OF<sub>2</sub> (oxygen difluoride) (space group Pnma) (at p = 6 GPa) was studied in r2SCAN+D3(BJ) (remark: doubtful), where its hole eff. mass (directional harmonic avg.) equals 3.433 m_0.